Simulation summary

Cu4Ti3 (space group I4/mmm); r²SCAN; Bader partial charge averaged over Ti sites 1.01 e; Bader partial charge averaged over Cu sites -0.70 e
In2Pd3Ca (space group P6_3/mmc); r²SCAN; Bader partial charge averaged over Ca sites 1.41 e; Bader partial charge averaged over Pd sites -0.76 e; Bader partial charge averaged over In sites 0.44 e